DFT results

indium aluminum phosphide In6AlP7 [R3m, rhombohedral]
functional: r²SCAN
ΔH_f: -0.4 eV/atom

L12 VRh3
functional: PBEsol
ΔH_f: -0.4 eV/atom

calcium lead tin oxide Ca2PbSnO6 [P21/c, monoclinic]
functional: r2SCAN+rVV10
ΔH_f: -2.3 eV/atom

WPt2SSe5 [P3m1]
functional: r²SCAN
remark: doubtful: it includes the strain energy of another functional's geometry
ΔH_f: -0.4 eV/atom